{"compound": "GaIr₃Si₄Y₂", "space_group": "P4̄m2, #115", "method": "r²SCAN", "mean Bader basin volume (Y) [Å³]": 14.6, "mean Bader basin volume (Ir) [Å³]": 25.2, "mean Bader basin volume (Ga) [Å³]": 14.7, "mean Bader basin volume (Si) [Å³]": 12.3}